DFT results

Q: What does GFN1-xTB (tight binding) give for InGaPAs [R3m] (+1.5% uniaxial strain along [0001], other dimensions held)?
A: The strain energy per atom is 2.009 meV per atom and the uniaxial stress (+ tensile, − compressive) is 1.744 GPa.

Q: What does PET-OMat-S (machine-learned potential) give for trigonal chromium titanium niobium nitride (CrTiNbN3) [P-3m1] (under uniaxial strain of +3.6% in the [0001] direction)?
A: The strain energy per atom is 7.179 meV per atom and the uniaxial stress (+ tensile, − compressive) is 6.691 GPa.

Q: What does DFT-PBEsol give for Te2GeO6 [P21/c] (+3% uniaxial strain along [001])?
A: The strain energy per atom is 1.208 meV per atom and the uniaxial stress (+ tensile, − compressive) is 1.015 GPa.

Task: estimate the SevenNet-l3i5 (machine-learned potential) result for rhombohedral Ge13Si [R3m] ((10-10)-plane biaxial strain: +1.5%).
Answer: strain energy per atom 3.485 meV per atom and average of the two in-plane principal stresses (tension taken as positive) 1.551 GPa

Q: What does DFT-PBE give for rock-salt LiCl [Fm-3m] ((111)-plane biaxial strain: +3%)?
A: The strain energy per atom is 6.585 meV per atom and the average of the two in-plane principal stresses (tension taken as positive) is 1.937 GPa.

Q: What does PET-OMAD-S (machine-learned potential) give for Fe2Si3 [P-4c2] (+0.75% biaxial strain in the (001) plane)?
A: The strain energy per atom is 1.647 meV per atom and the average of the two in-plane principal stresses (tension taken as positive) is 2.985 GPa.

Task: estimate the MACE-MPA-0 (machine-learned potential) result for monoclinic MnCoGeSi [P21] ((001)-plane biaxial strain: +1%).
Answer: strain energy per atom 2.137 meV per atom and average of the two in-plane principal stresses (tension taken as positive) 2.815 GPa

Q: What does DFT (LDA) give for rhombohedral Ag [R-3m] (under uniaxial strain of -1.5% in the [1-100] direction) (remark: doubtful)?
A: The strain energy per atom is 1.491 meV per atom.

Task: estimate the rigid-ion Morse (force field) result for rhombohedral ordered Mg0.5Zn0.5O [R-3m] (under uniaxial strain of +2% in the [1-100] direction, other dimensions fixed).
Answer: strain energy per atom 3.603 meV per atom and uniaxial stress (+ tensile, − compressive) 6.080 GPa

Task: estimate the PET-OMat-S (machine-learned potential) result for NiAs-type MoN [P63/mmc] (+1.5% biaxial strain in the (0001) plane, other dimensions held).
Answer: strain energy per atom 9.800 meV per atom and average of the two in-plane principal stresses (tension taken as positive) 10.02 GPa

Task: estimate the MACE-MPA-0 (machine-learned potential) result for monoclinic intermetallic Ni4Ag3In3 [P2/m] (+2.25% (100) biaxial strain, out-of-plane dimension fixed).
Answer: strain energy per atom 10.29 meV per atom and average of the two in-plane principal stresses (tension taken as positive) 3.952 GPa

Task: estimate the DFT-PBE result for hexagonal RbPb2PBr2 [P-6m2] ((0001)-plane biaxial strain: +2%).
Answer: strain energy per atom 3.759 meV per atom and average of the two in-plane principal stresses (tension taken as positive) 0.902 GPa

Q: What does SevenNet-l3i5 (machine-learned potential) give for orthorhombic GaAlNP [Pmm2] ((001)-plane biaxial strain: -1%)?
A: The strain energy per atom is 0.882 meV per atom and the average of the two in-plane principal stresses (tension taken as positive) is -0.948 GPa.

Q: What does DFT-PBEsol give for Fe3C [Pnma] (-1.6% biaxial strain in the (001) plane) (remark: doubtful)?
A: The strain energy per atom is 5.759 meV per atom.

Task: estimate the PET-MAD-S 1.6 (machine-learned potential) result for a sheet of As2Se3 (-0.8% uniaxial strain along a shortest lattice vector) (remark: doubtful: it relaxed to a cell whose proportions differ from the given one's by over 8%).
Answer: strain energy per atom 0.077 meV per atom and uniaxial membrane stress (negative in compression) -0.056 N/m

Q: What does PET-OMAD-S (machine-learned potential) give for BaBPF10 [P-62m] (+1% biaxial strain in the (0001) plane)?
A: The strain energy per atom is 0.283 meV per atom and the average of the two in-plane principal stresses (tension taken as positive) is 0.291 GPa.

Q: What does DFT-PBE give for rhombohedral perovskite LaGaO3 ((0001)-plane biaxial strain: +1.2%)?
A: The strain energy per atom is 3.459 meV per atom and the average of the two in-plane principal stresses (tension taken as positive) is 3.994 GPa.

Task: estimate the PET-OMAD-S (machine-learned potential) result for rhombohedral TiHfCN [R-3m] (under uniaxial strain of -1% in the [11-20] direction).
Answer: strain energy per atom 1.303 meV per atom and uniaxial stress (+ tensile, − compressive) -3.885 GPa

Q: What does PET-MAD-S 1.6 (machine-learned potential) give for PdNiGeSi [Pmc21] (-1% biaxial strain in the (001) plane)?
A: The strain energy per atom is 1.581 meV per atom and the average of the two in-plane principal stresses (tension taken as positive) is -1.827 GPa.

Q: What does MACE-MPA-0 (machine-learned potential) give for orthorhombic Au3TaS2Te2 [Cmm2] ((010)-plane biaxial strain: -2.4%)?
A: The strain energy per atom is 4.232 meV per atom and the average of the two in-plane principal stresses (tension taken as positive) is -1.077 GPa.

Task: estimate the GFN1-xTB (tight binding) result for Ga2PAs [P-4m2] (+1% biaxial strain in the (100) plane).
Answer: strain energy per atom 1.714 meV per atom and average of the two in-plane principal stresses (tension taken as positive) 1.211 GPa

Q: What does DFT-PBE give for rhombohedral zirconium ruthenium nitride (ZrRuN2) [R-3m] ((0001)-plane biaxial strain: -1%)?
A: The strain energy per atom is 4.322 meV per atom and the average of the two in-plane principal stresses (tension taken as positive) is -6.465 GPa.

Task: estimate the PBE+D3(BJ) result for monoclinic HfSnSe3Te [Cm] (+3% (100) biaxial strain, out-of-plane dimension fixed) (remark: doubtful).
Answer: strain energy per atom 15.33 meV per atom

Task: estimate the DFT (LDA) result for orthorhombic In2O2ClBr [Pmm2] (+1.5% shear, axes [100] and [001]).
Answer: strain energy per atom 0.214 meV per atom and σ_shear 0.229 GPa

Q: What does DFT-PBEsol give for monoclinic lead tin titanium oxide (Pb2SnTiO6) [P21/c] ((001)-plane biaxial strain: +1.5%)?
A: The strain energy per atom is 5.307 meV per atom and the average of the two in-plane principal stresses (tension taken as positive) is 4.360 GPa.

Q: What does Tersoff (force field) give for rhombohedral ordered Ge0.75Si0.25 [R3m] (+1.2% shear, axes [0001] and [11-20])?
A: The strain energy per atom is 0.517 meV per atom and the σ_shear is 0.628 GPa.

Q: What does DFT-PBEsol give for rhombohedral yttrium scandium nitride (Y2Sc3N5) [R-3m] (under uniaxial strain of -1% in the [0001] direction)?
A: The strain energy per atom is 1.434 meV per atom and the uniaxial stress (+ tensile, − compressive) is -3.534 GPa.

Q: What does DFT (LDA) give for trigonal Al3NPAs [P3m1] (under uniaxial strain of +2.4% in the [0001] direction)?
A: The strain energy per atom is 4.971 meV per atom and the uniaxial stress (+ tensile, − compressive) is 3.895 GPa.

Q: What does SevenNet-l3i5 (machine-learned potential) give for a sheet of NbWSe4 (+1.5% biaxial strain in its plane)?
A: The strain energy per atom is 5.129 meV per atom and the avg. in-plane σ2D (tension > 0) is 1.593 N/m.

Task: estimate the DFT-PBE result for a free-standing 2D crystal of molybdenum sulfide (MoS2) (-1% uniaxial strain along the shortest lattice vector).
Answer: strain energy per atom 1.179 meV per atom and uniaxial membrane stress (negative in compression) -1.295 N/m

Task: estimate the PET-OMAD-S (machine-learned potential) result for cubic GeSb [Fm-3m] (+3% (001) biaxial strain, out-of-plane dimension fixed).
Answer: strain energy per atom 21.75 meV per atom and average of the two in-plane principal stresses (tension taken as positive) 4.202 GPa

Q: What does DFT-PBE give for a free-standing 2D crystal of InBiPBr (biaxial in-plane strain ε = +4%)?
A: The strain energy per atom is 18.46 meV per atom and the avg. in-plane σ2D (tension > 0) is 1.924 N/m.